First-principles data

crystal & theory & shortest interatomic distance across the interface [Å] & interface dipole [eV] \\
\hline
molybdenum diboride (10-14) [R-3m] on top of zinc sulfide (10-10) [P63mc] & r2SCAN+rVV10 & 1.92 & -0.113 \\
silicon ditelluride (01-11) [P-3m1] on top of aluminum antimonide (110) [F-43m] & r2SCAN+rVV10 & 2.68 & 0.214 \\